Calculated properties

- Bi₄V₂O₁₁ (P-1), tungsten dopant on a vanadium site, 1-in-4 replacement: DFT (r2SCAN) net spin moment of the cell 1 μB
- Cs2MoF5 (P4/mmm), neutral F vacancy (5-fold site), 32-atom cell: DFT (r2SCAN) net spin moment of the cell 1 μB, largest spin moment on one atom 2.991 μB
- Zn₃Mo₂O₉ (P2₁/m), iridium dopant on a zinc site (site 2 of 3), 1-in-6 replacement: vdW-DF-C09 net spin moment of the cell 1 μB, largest spin moment on one atom 0.731 μB
- Rb2AgFeF6 (Fm-3m), Hg substituting for Ag, 1 in 4: PBEsol+SOC (remark: not the ground state; doubtful) net spin moment of the cell 18.97 μB
- La₂W₃O₁₂ (C2/c), iron dopant on a tungsten site (4-fold site), 1-in-6 replacement: DFT (PBEsol) net spin moment of the cell 2 μB, largest spin moment on one atom 1.206 μB
- ZnVAlO₄ (Imma), neutral antisite vanadium on the aluminum sublattice, supercell of 28 atoms: hybrid DFT (HSE06) net spin moment of the cell 10 μB, largest spin moment on one atom 1.659 μB
- Sr₃LaFe₄O₁₂ (Im-3m), neutral nitrogen in an interstitial position, supercell of 40 atoms: DFT (PBEsol) (remark: doubtful) net spin moment of the cell 24.96 μB
- CuSiO3 (Pmma), As substituting for O (2-fold site), 1 in 24: DFT (PBEsol) (remark: not the ground state) net spin moment of the cell 9 μB, largest spin moment on one atom 0.761 μB